First-principles data

We ran hybrid DFT (HSE06) on a beryllium atom occupying an aluminum lattice site (Be(Al)) (site 1 of 3) in ordered In0.125Ga0.5Al0.375As (Pm, #6) (1-in-6 replacement) and found that its calculated widest gap in the density of states around EF is 1.404 eV and its calculated gap between the highest occupied and lowest unoccupied levels is 0.000 eV.
When the (100) surface of K2NaScF6 (I4/m) (11.9 Å film) is calculated with HSE12s, the calculated electronic band gap is 7.28 eV.
When N substituting for O in Cs2RbOCl (Cmcm) (1 in 6) is calculated with DFT (r2SCAN) (remark: doubtful), the highest spin magnetic moment among all atomic sites is 0.942 μ_B.
We ran DFT (r2SCAN) on a CuYSi(11-20) slab (P-6m2, #187) (4.1 Å thick) and found that its average distance from each atom to its closest neighbor is 2.474 Å, its film thickness (nucleus to nucleus) is 2.059 Å and its min. internuclear distance is 2.279 Å.
We ran DFT (r2SCAN) on an aluminum atom occupying a copper lattice site (Al(Cu)) in chalcopyrite GaCuTe2 (1-in-8 replacement) (remark: doubtful) and found that its substitution energy is 1.51 eV.
When a gallium atom occupying a silicon lattice site (Ga(Si)) (site 1 of 2) in Mo2TiSi2C5 (P3m1, #156) (1-in-8 replacement) is calculated with HISS, the electronic DOS in a window of about ±0.4 eV centered on the Fermi energy is 0.322 states/eV per atom.
When Mg2C3 (C2/m, #12) is calculated with evGW0@r2SCAN, the calculated widest gap in the density of states around EF is 2.801 eV and the calculated gap between the highest occupied and lowest unoccupied levels is 2.801 eV.
We ran r2SCAN+rVV10 on a zirconium atom occupying a tin lattice site (Zr(Sn)) in cubic SnTe (1-in-16 replacement) (remark: doubtful: the moment doesn't fit the electron count, so bands are partly filled on this k-mesh) and found that its total magnetization of the cell is 1.303 μ_B and its highest spin magnetic moment among all atomic sites is 0.755 μ_B.
We ran hybrid DFT (HSE06) on a neutral aluminum interstitial (Al(i)) in Al6GaP2As5 (Imm2, #44) (supercell of 28 atoms) and found that its calculated gap between the highest occupied and lowest unoccupied levels is 0.000 eV.
When an Y2SiSe(11-20) slab (R-3m, #166) (6.1 Å thick) is calculated with DFT (r2SCAN), the surface energy σ is 1.43 J m-2.
When an AlAg4(110) slab (I4/m, #87) (13.5 Å thick) is calculated with EAM (force field), the surface energy σ is 1.13 J m-2.
We ran r2SCAN-L on Sc3Se2S2 (C2/m, #12) and found that its electronic DOS in a window of about ±0.2 eV centered on the Fermi energy is 0.315 states/eV per atom.